DFT results

r2SCAN + spin-orbit coupling predicts that conduction electrons in Ag2MgO4 (I41/a, tetragonal) (remark: The undoped crystal's own electrons and holes change the coefficient by 10 μV/K or more up to 10¹⁸ per cm³ at 900 K, and the second set's often at heavier doping and lower temperature too. Those values hang on the gap, and on giving electrons and holes the same relaxation time. r2SCAN usually makes a gap too narrow) has an absolute Seebeck coefficient S(T = 600 K) at doping level N = 1e+18 cm⁻³ of -683 uV/K, an absolute Seebeck coefficient S(T = 600 K) at doping level N = 1e+19 cm⁻³ of -485 uV/K, an absolute Seebeck coefficient S(T = 600 K) at doping level N = 1e+20 cm⁻³ of -291 uV/K and an absolute Seebeck coefficient S(T = 600 K) at doping level N = 1e+21 cm⁻³ of -128 uV/K. DFT-r2SCAN gives YZnSbO (P4/nmm, tetragonal) a maximum phonon wavenumber of 535 cm-1, a highest Γ-point LO phonon wavenumber of 521 cm-1, a centroid of the phonon DOS of 195 cm-1, a Debye temperature from the mean lattice vibrational frequency of 373 K, a largest phonon band gap of 55 cm-1 and a zero-point vibrational energy (ZPVE) of 36.2 meV atom⁻¹. DFT-r2SCAN predicts that Al8C3N4 (R-3m, rhombohedral) has a sum of the elastic compliance constants s11 and s12 at 0 K of 2.25 1/TPa, an elastic compliance constant s13 at T = 0 K of -0.39 1/TPa and an elastic compliance constant s33 at T = 0 K of 2.63 1/TPa. DFT-r2SCAN predicts that Sb 3d in tetradymite-type Sb2Te2Se (reference: antimony, in space group 166) has a binding energy relative to the valence band maximum of 528.83 eV, a shift in binding energy of 0.63 eV, an initial-state core-level shift of 0.31 eV and a core-hole screening contribution to the binding energy shift of 0.32 eV. r2SCAN+rVV10 predicts that germanium(IV) sulfate (Ge(SO4)2) (C2/c, monoclinic) has an E_f of -1.4 eV per atom. DFT-r2SCAN gives scandium fluoride (ScF3) (P6/mmm, hexagonal) a centre of the most intense infrared absorption band of 433 cm-1, an integrated molar absorption coefficient of the strongest IR band of 610 km/mol, a summed IR intensity ΣI_IR of 2061 km/mol and a frequency of the highest polar LO mode of 664 cm-1. DFT-r2SCAN predicts that calcium peroxide (CaO2) (C2/c, monoclinic) has a mean force-constant self-term for Ca of 146 N/m and a mean force-constant self-term for O of 190 N/m. DFT-r2SCAN gives TiNb(PO4)3 (R3c) a vibrational free energy F_vib at T = 50 K of 94 meV atom⁻¹, a vibrational free energy F_vib at T = 100 K of 93 meV atom⁻¹, a vibrational free energy F_vib at T = 200 K of 85 meV atom⁻¹, a vibrational free energy F_vib at T = 298 K of 72 meV atom⁻¹, a vibrational free energy F_vib at T = 600 K of 0.0 meV atom⁻¹ and a vibrational free energy F_vib at T = 1000 K of -146 meV atom⁻¹. DFT-r2SCAN gives Bi3O4Br (Pnna, orthorhombic) a static dielectric constant ε0 of 23. HSE06 + spin-orbit coupling predicts that holes in Ag2HgGeTe2S2 (C2, monoclinic) has an absolute Seebeck coefficient S(T = 600 K) at doping level N = 1e+18 cm⁻³ of 582 uV/K, an absolute Seebeck coefficient S(T = 600 K) at doping level N = 1e+19 cm⁻³ of 390 uV/K, an absolute Seebeck coefficient S(T = 600 K) at doping level N = 1e+20 cm⁻³ of 230 uV/K and an absolute Seebeck coefficient S(T = 600 K) at doping level N = 1e+21 cm⁻³ of 111 uV/K. DFT-r2SCAN predicts that CeSi3N5 (P212121, orthorhombic) (evaluated at temperature T = 300 K) has a phonon thermal conductivity of 7.4 W/(m K), an isotopically pure lattice thermal conductivity of 7.4 W/(m K), a lattice thermal conductivity of a polycrystal with 100 nm grains of 4.1 W/(m K), a phonon thermal diffusivity of 3.5 mm²/s, an isochoric heat capacity per unit volume of 2.13 MJ/(m³ K) and a Cv-weighted anharmonic phonon linewidth as % of frequency of 0.90. DFT-r2SCAN predicts that SnP2N4 (Cmm2, orthorhombic) has a Sn RMS displacement per axis at 298 K of 0.076 angstrom, a P RMS displacement per axis at 298 K of 0.057 angstrom and a N RMS displacement per axis at 298 K of 0.073 angstrom.